| Formula | Space group | Method | Result |
|---|---|---|---|
| AgBi2S3Cl | P21/m | DFT (r2SCAN) | electron mass (along b) 0.21 m_e; electron mass (at 7° from [10−1]) 0.40 m_e; electron mass (at 11° from [101]) 0.59 m_e |
| Tl3Ce2NdS6 | C2/m | r2SCAN+rVV10 | electron mass (at 5° from a) 5.9 m_e; electron mass (at 5° from the normal to the ab plane) 7.7 m_e; electron mass (along b) 8.9 m_e |
| K2Eu2BiSb | P4mm | r2SCAN+rVV10 | electron mass (in the ab plane) 0.82 m_e; electron mass (along c) 0.97 m_e |
| KRhTeO6 | P312 | DFT (r2SCAN) | electron mass (in the ab plane) 20 m_e |
| Rb3La2NpS6 | C2/m | r2SCAN+rVV10 | electron mass (along b) 0.60 m_e; electron mass (at 6° from a) 0.64 m_e; electron mass (at 6° from the normal to the ab plane) 0.71 m_e |
| NaAcCl4 | I41/amd | r2SCAN+rVV10 | electron mass (in the ab plane) 0.90 m_e; electron mass (along c) 1.3 m_e |
| RaGeN2 | Cmce | DFT (r2SCAN) | electron mass (along b) 0.21 m_e; electron mass (along a) 0.26 m_e; electron mass (along c) 0.31 m_e |
| K2MnVBr6 | P21/c | r2SCAN+U+rVV10 | electron mass (at 4° from the normal to the ab plane) 1.0 m_e; electron mass (along b) 1.1 m_e; electron mass (at 4° from a) 1.3 m_e |
| Rb2KHg2F7 | I4/mmm | DFT (r2SCAN) | electron mass (in the ab plane) 0.49 m_e; electron mass (along c) 0.74 m_e |
| Rb2NiAuBr6 | I4/mmm | r2SCAN+U+rVV10 | electron mass (in the ab plane) 1.2 m_e; electron mass (along c) 2.4 m_e |
| C13H19NO | Cc | r2SCAN+rVV10 | electron mass (normal to the bc plane) 1.4 m_e; electron mass (along b) 2.1 m_e; electron mass (along c) 2.5 m_e |
| Tl3Bi2PuS6 | C2/m | r2SCAN+rVV10 | electron mass (at 6° from [10−1]) 0.19 m_e; electron mass (along b) 0.59 m_e; electron mass (at 11° from [101]) 0.76 m_e |
| NaAmNb4O12 | I4/mmm | DFT (r2SCAN) | electron mass (in the ab plane) 8.4 m_e |
| perovskite SrTaO2N | I4/mcm | DFT (r2SCAN) | electron mass (in the ab plane) 0.39 m_e; electron mass (along c) 1.1 m_e |
| rhombohedral La2CoMnO6 | - | r2SCAN+U | electron mass (in the ab plane) 1.5 m_e; electron mass (along c) 1.1 m_e |
| Sc2O3 | R-3 | DFT (r2SCAN) | electron mass (in the ab plane) 1.7 m_e; electron mass (along c) 1.3 m_e |
| GeSi2As3 | C2/m | r2SCAN+rVV10 | electron mass (at 15° from the normal to the ab plane) 0.22 m_e; electron mass (at 15° from a) 0.46 m_e; electron mass (along b) 0.61 m_e |
| KLiGeO3 | Cmcm | DFT (r2SCAN) | electron mass (along c) 0.37 m_e; electron mass (along a) 0.57 m_e; electron mass (along b) 0.64 m_e |
| NdMoBO6 | P21/c | DFT (r2SCAN) | electron mass (along b) 2.8 m_e; electron mass (at 6° from c) 6.0 m_e; electron mass (at 6° from the normal to the bc plane) 20 m_e |
| Cs2FeMoS4 | Fddd | r2SCAN+rVV10 | electron mass (along b) 1.4 m_e; electron mass (along a) 1.6 m_e; electron mass (along c) 17 m_e |
| K3Bi2(PO4)3 | C2/c | DFT (r2SCAN) | electron mass (along c) 0.93 m_e; electron mass (along b) 1.0 m_e; electron mass (normal to the bc plane) 6.9 m_e |
| Ca5Sb2As2 | Cmce | r2SCAN+rVV10 | electron mass (along c) 0.38 m_e; electron mass (along b) 0.53 m_e; electron mass (along a) 22 m_e |
| Am3CmV4O16 | C222 | DFT (r2SCAN) | electron mass (along a) 20 m_e; electron mass (along b) 30 m_e |
| Ag2PdAlF6 | P-1 | DFT (r2SCAN) | electron mass (at 13° from the normal to the bc plane) 0.66 m_e; electron mass (at 7° from the normal to the ac plane) 0.81 m_e; electron mass (at 14° from c) 1.9 m_e |
| Cs3RbCo2Cl8 | P-3m1 | r2SCAN+U+rVV10 | electron mass (in the ab plane) 33 m_e |
| Na2Cd(PO4)F | Pnma | DFT (r2SCAN) | electron mass (along b) 0.44 m_e; electron mass (along a) 0.49 m_e; electron mass (along c) 0.54 m_e |
| Cs2BaCl4 | Pbam | r2SCAN+rVV10 | electron mass (along c) 0.49 m_e; electron mass (along a) 0.59 m_e; electron mass (along b) 0.59 m_e |
| Ba5Er2Al2ZrO13 | P63/mmc | DFT (r2SCAN) | electron mass (in the ab plane) 0.78 m_e; electron mass (along c) 2.3 m_e |
| Li2CeO3 | Cmmm | DFT (r2SCAN) | electron mass (along c) 16 m_e; electron mass (along a) 39 m_e |
| 3R-ZnIn2S4 | - | r2SCAN+rVV10 | electron mass (in the ab plane) 0.20 m_e; electron mass (along c) 0.17 m_e |
| Zn2(O2)F4 | C2/m | r2SCAN+rVV10 | electron mass (along a) 2.9 m_e; electron mass (along b) 6.4 m_e |
| Ca2AuP | R-3m | r2SCAN+rVV10 | electron mass (in the ab plane) 0.28 m_e; electron mass (along c) 0.19 m_e |